[GGA-PBEsol] Li2SnO3 (space group Cmc21), (100) surface, 5.0 Å film: ionization potential (IP) = 6.22 eV
[GGA-PBEsol] rhombohedral LuCsTe₂ (space group R-3m), (11-20)-oriented surface, film 6.6 angstroms in thickness: ionization potential (IP) = 3.88 eV
[GAM] Ga5PAs3Sb (space group R3m), (11-20) surface, 8.1 Å film: ionization potential (IP) = 4.86 eV
[HSE06] tetragonal ordered CdSn₀.₅Si₀.₅As₂ (space group I-4), (100)-oriented surface, film 9.0 angstroms in thickness: ionization potential (IP) = 5.10 eV
[GGA-PBEsol] orthorhombic PdTl₂ClBr₃ (space group Amm2), (010)-oriented surface, film 20.2 angstroms in thickness: ionization potential (IP) = 4.87 eV
[GGA-PBEsol] InMnF3 (space group C2/m), (100) surface, 10.8 Å film (remark: not the ground state): ionization potential (IP) = 4.21 eV
[r²SCAN] rhombohedral AlAgS₂ (space group R-3m), (10-10)-oriented surface, film 10.1 angstroms in thickness: ionization potential (IP) = 5.55 eV
[HSE06] Pb5SSe2Te2 (space group Immm), (100) surface, 8.8 Å film: ionization potential (IP) = 4.68 eV
[GGA-PBEsol] orthorhombic AlGaInP₃ (space group Cmc2₁), (110)-oriented surface, film 11.6 angstroms in thickness: ionization potential (IP) = 5.43 eV
[GGA-PBEsol] trigonal RhLiRb₂Br₆ (space group P-3m1), (10-10)-oriented surface, film 18.9 angstroms in thickness: ionization potential (IP) = 5.15 eV
[vdW-DF2] trigonal Zr₂HfSiC₄ (space group P3m1), (11-20)-oriented surface, film 5.2 angstroms in thickness: ionization potential (IP) = 3.73 eV
[GGA-PBEsol] RbLiPbCl6 (space group P312), (11-20) surface, 9.9 Å film: ionization potential (IP) = 7.13 eV
[N12-SX] monoclinic YHSe₂ (space group P2₁/m), ultrathin sheet, 2-layer-thick film: ionization potential (IP) = 6.45 eV
[HSE06] monoclinic Cu₂MgSiSSe₃ (space group Cm), (010)-oriented surface, film 4.0 angstroms in thickness: ionization potential (IP) = 6.17 eV
[LDA] orthorhombic ordered Mg₀.₄Zn₀.₆S₀.₂Se₀.₈ (space group Imm2), (010)-oriented surface, film 8.1 angstroms in thickness: ionization potential (IP) = 6.10 eV
[HSE06] rhombohedral ordered In₀.₂₅Al₀.₇₅P₀.₅Sb₀.₅ (space group R3m), (11-20)-oriented surface, film 8.4 angstroms in thickness: ionization potential (IP) = 5.55 eV
[HSE06+D3(BJ)] monoclinic ordered MoS₁.₄Se₀.₂Te₀.₄ (space group Cm), ultrathin sheet, 1L nanosheet (remark: doubtful): ionization potential (IP) = 5.92 eV
[GGA-PBEsol] tetragonal InBa₂O₃Cl (space group P4/nmm), (100)-oriented surface, film 4.2 angstroms in thickness: ionization potential (IP) = 4.94 eV
[r²SCAN] SrS₂O₆, ultrathin sheet: ionization potential (IP) = 8.35 eV
[HSE06] In2BiTe (space group Cmcm), (001) surface, 12.3 Å film: ionization potential (IP) = 4.25 eV
[HSE06] monoclinic Ba₂GeO₂Te₂ (space group P2₁/m), (010)-oriented surface, film 9.6 angstroms in thickness: ionization potential (IP) = 5.34 eV
[optB86b-vdW] monoclinic ordered W₀.₅Mo₀.₅SSe (space group P2/m), ultrathin sheet, 2-layer-thick film: ionization potential (IP) = 4.88 eV
[TASK] monoclinic HgPb₂O₂Cl₂ (space group C2/m), (010)-oriented surface, film 9.7 angstroms in thickness: ionization potential (IP) = 5.91 eV
[r²SCAN] tetragonal VZn₂AcN₄ (space group I-42m), (100)-oriented surface, film 8.0 angstroms in thickness: ionization potential (IP) = 5.18 eV